DFT results

We ran RPBE on Zr5Sb3N in P63/mcm and found that its RPBE adsorption energy of H is -0.85 eV.
When AgIn5Se8 in No. 111 is calculated with r2SCAN+rVV10, the shear modulus is 15 GPa and the elastic modulus (E) is 40 GPa.
We ran r2SCAN+U on Ti2VO5 in No. 15 and found that its bulk modulus K is 189 GPa.
When interstitial Mg in MgGaAlO4 in P4122 is calculated with r2SCAN, against HSE06's band edges, the trap depth of the deepest defect level, relative to the nearest band edge is 1.64 eV.
We ran RPBE on the (110) YTi4Co5 surface in No. 123 (slab: large) and found that its RPBE adsorption energy of C is 1.09 eV, its RPBE adsorption energy of O is -2.26 eV and its carbon adsorption energy minus oxygen adsorption energy calculated with the RPBE functional is 3.346 eV.
When Sr2NiRh in No. 38 is calculated with DFT-r2SCAN, the ΔEf is -0.1 eV/atom.
When o-zirconium ruthenium phosphide is calculated with r2SCAN+rVV10, the elongation of the equilibrium crystal habit is 1.04, the flatness of the equilibrium crystal shape is 1.01, the area fraction of the dominant facet family in the Wulff shape is 23 %, the weighted surface energy γ̄ (Wulff shape) is 2.324 J m⁻², the 5 nm particle formation energy is -0.960 eV/atom and the sphericity of the Wulff shape is 0.96.
We ran DFT-r2SCAN on the (100) Ti6PtZn surface in No. 200 (remark: on the Ti2Zn side of (100)) and found that its dissociative adsorption barrier of gas-phase N2 (r2SCAN) is 0.00 eV.
When ordered Cd0.75Zn0.25Se in No. 215 is calculated with DFT-r2SCAN, the energy separation to the next conduction band at the CBM is 2.33 eV, the minimum splitting between the top two valence bands near the VBM is 0.00 eV, the smallest principal effective mass of holes is 0.82 m₀, the maximum eigenvalue of the hole effective-mass tensor is 0.82 m₀, the energy separation between the VBM and the opposite-spin valence band edge is 0.00 eV and the vertical energy spacing from the valence band edge to the next band below is 0.00 eV.
When the (01-11) Co2Si3 surface in No. 164 is calculated with RPBE, the RPBE adsorption energy of H is -0.266 eV, the ΔE_CO* (RPBE) is -1.13 eV and the ΔE_H* − ΔE_CO* from RPBE is 0.87 eV.
We ran DD-r2SCANH with spin-orbit coupling on CaYF5 in No. 15 and found that its calculated electronic band gap is 12.5 eV.
When RaAu2Bi4 in No. 136 is calculated with r2SCAN+rVV10, the ρ_calc is 11.55 g/cm³, the energy relative to competing phases is 72 meV per atom, the E_coh per atom is 3.09 eV/atom and the electronic DOS g(EF) is 0.51 per eV per atom.